Simulation summary

compound	theory	log10 of the threshold drift in mV
lone Zr in HfO2, 2 nm on 1.6 nm of SiO2 with a dipole of +0.3 V	HSE06 trap levels in multiphonon rate equations with Poisson's equation	-0.677